{"formula": "CsScMnBr6", "sg": "P312", "xc": "PBEsol", "energy of formation [eV/atom]": -1.6}
{"formula": "RbCN", "sg": "R3m", "xc": "PBEsol", "energy of formation [eV/atom]": -0.2, "lab value": "RbCN (Fm-3m): formation enthalpy -117 kJ/mol (298.15 K)"}
{"formula": "scandium hafnium gold silicide ScHfAu4Si2", "sg": "Amm2", "xc": "PBEsol", "energy of formation [eV/atom]": -0.5}
{"formula": "L12 Pd3Sn", "xc": "r²SCAN", "energy of formation [eV/atom]": -0.5}
{"formula": "TaNbS4", "sg": "Cm", "xc": "rev-vdW-DF2", "energy of formation [eV/atom]": -1.2}
{"formula": "rubidium gold carbide RbAuC2", "sg": "P4/mmm", "xc": "RPA@r²SCAN", "energy of formation [eV/atom]": 0.2}
{"formula": "molybdenum tungsten indium oxide Mo2WIn3O12", "sg": "C2/m", "xc": "LDA", "remark": "doubtful: it includes the strain energy of another functional's geometry", "energy of formation [eV/atom]": -2.1}
{"formula": "zirconium platinum selenide ZrPtSe4", "sg": "P2/m", "xc": "r²SCAN+rVV10", "remark": "doubtful: it includes the strain energy of another functional's geometry", "energy of formation [eV/atom]": -0.9}
{"formula": "titanium vanadium molybdenum nitride TiVMoN3", "sg": "P3m1", "xc": "PBEsol", "energy of formation [eV/atom]": -1.1}
{"formula": "cubic Laves phase ZrFe2", "xc": "r²SCAN", "energy of formation [eV/atom]": -0.2, "lab value": "formation enthalpy -75 kJ/mol"}
{"formula": "sodium calcium gallium oxide NaCa2GaO4", "sg": "I-42m", "xc": "r²SCAN", "energy of formation [eV/atom]": -2.6}
{"formula": "AuAsO2", "sg": "C2/m", "xc": "r²SCAN", "remark": "doubtful: it includes the strain energy of another functional's geometry", "energy of formation [eV/atom]": -0.7}